Computed values

- SnSiO4 (space group P21), +3% biaxial strain in the (001) plane: PBEsol calculated E_gap 3.1 eV
- SbFe3O6 (space group R3): revPBE calculated E_gap 0.0 eV
- GeSi2 (space group P3m1): HSE03 calculated E_gap 0.6 eV
- ScB3N4 (space group Pmm2), using the AlB3N4 cell parameters: LDA calculated E_gap 0.0 eV
- TiN, uniaxial [111] strain of +1.6%, laterally clamped: PBEsol calculated E_gap 0.0 eV [experiment: unstrained TiN (rock-salt (B1), Fm-3m): band gap = 0 eV (a metal, no gap)]
- zinc-blende Si0.5Ge0.5 (space group F-43m), +1.5% biaxial strain parallel to (001), zero out-of-plane strain: GFN1-xTB (tight binding) calculated E_gap 0.3 eV [experiment: Si0.5Ge0.5 (alloy, amorphous): optical gap = 1.45 eV (film, hydrogenated a-Si,Ge:H, about 50 at.% Ge, glow discharge, Tauc plot)]
- TiMoCSi (space group R3m): r2SCAN calculated E_gap 0.0 eV
- ordered Hf0.25Ti0.75O2 (space group Cm), (001) biaxial strain, ε = -2.4%: GFN1-xTB (tight binding) calculated E_gap 2.0 eV